Calculations on HfZrPd2Cu2Ga2 (P-4m2) with DFT-r2SCAN yield a volume-normalized absorption cross section of a small nanosphere in water (400–700 nm) of 15 μm²/μm³ and a volume-normalized absorption cross section of a small nanosphere in water (700–1350 nm) of 5.0 μm²/μm³. Calculations on TaRu2P (Pnma) with DFT-r2SCAN yield an ε2 at 0.5 eV excluding the intraband (Drude) term of 19, an ε2 at 0.75 eV excluding the intraband (Drude) term of 17, an ε2 at 1 eV excluding the intraband (Drude) term of 20, an ε2 at 1.25 eV excluding the intraband (Drude) term of 22, an ε2 at 1.5 eV excluding the intraband (Drude) term of 30 and an ε2 at 2 eV excluding the intraband (Drude) term of 32.